First-principles data

the study of adsorption in BEEF-vdW (on RPBE's structures) gives BaRhBi (010) (C2/m) (slab: large) a standard deviation of the carbon adsorption energy over the BEEF-vdW ensemble of 0.36 eV.

the study of adsorption in BEEF-vdW (on RPBE's structures) predicts that the (021) surface of ZrTi2Co (Cmcm) (slab: large) has a standard deviation of the carbon adsorption energy over the BEEF-vdW ensemble of 0.26 eV, a standard deviation of the oxygen adsorption energy over the BEEF-vdW ensemble of 0.31 eV and a BEEF-vdW ensemble uncertainty in the adsorption energy difference between C and O of 0.43 eV.